Computed values

β-silicon nitride in P6₃/m, P63 starting geometry / PET-OMAD-S (machine-learned potential) / E − E(P63/m): 0.00 meV per atom
beta-germanium nitride, P63 starting geometry / DFT (LDA) / E − E(P63/m): 0.00 meV per atom